Simulation summary

| Formula | Symmetry | Functional | net spin moment [Bohr magnetons per atom] |
|---|---|---|---|
| CsPb2MnBr8 | P-1 | r2SCAN+U+rVV10 | 0.33 |
| CsTl3U2Te6 | C2/m | r2SCAN+rVV10 | 0.00 |
| Ca3FeScSi3O12 | Ia-3 | r2SCAN+U | 0.00 |
| PbCo2(HPO4)(PO4)(OH)·H2O | P21/m | r2SCAN+U | 0.16 |
| Li4Co5SnO12 | C2/m | r2SCAN+U | 0.00 |
| In2GaCrO6 | R3 | r2SCAN+U | 0.30 |
| Na2CdAcF8 | Pmmm | DFT (r2SCAN) | 0.08 |
| TiRuRhSn | F-43m | DFT (r2SCAN) | 0.25 |
| Zr2Co2Ni | Immm | DFT (r2SCAN) | 0.00 |
| CaFe2Sb2(PO4)6 | R-3 | r2SCAN+U | 0.00 |
| Fe11Si5 | Pm-3m | DFT (r2SCAN) | 0.99 |
| Rb2MnF5 | P4/mmm | r2SCAN+U | 0.00 |
| BiAlOsO6 | P312 | DFT (r2SCAN) | 0.00 |
| TlMnP3O9 | Pnma | r2SCAN+U | 0.00 |
| Ce2PtP2O | C2/m | DFT (r2SCAN) | 0.00 |
| V2Al3 | P4/m | DFT (r2SCAN) | 0.00 |
| PdPuOTe2 | P4/nmm | DFT (r2SCAN) | 0.90 |
| La12Fe6Zn | Immm | DFT (r2SCAN) | 0.00 |
| Y7Rh2Pd2 | Imm2 | DFT (r2SCAN) | 0.08 |
| Cs2Np2O7 | C2/m | r2SCAN+U | 0.00 |
| CeAsO3 | P21/c | r2SCAN+U | 0.20 |
| V2Se3 | C2/m | r2SCAN+rVV10 | 0.00 |
| TiCu2Zn2 | Immm | DFT (r2SCAN) | 0.00 |
| AgZn2WO6 | P1 | DFT (r2SCAN) | 0.00 |